Calculations on BeHgTe₂ (I4̄2d) with r²SCAN+rVV10 yield a shear modulus μ of 24.8 GPa, a modulus of elasticity in tension of 64.1 GPa, a Poisson's ratio σ of 0.29, a mass per unit volume of 6.97 g/cc, a bulk modulus B of 51.5 GPa and an A$_U$ of 0.65.
With DFT-r2SCAN, we obtain for monoclinic Th(AsO$_4$)Br (C2/m, monoclinic) a volume per atom of 17.7 Å³ per atom.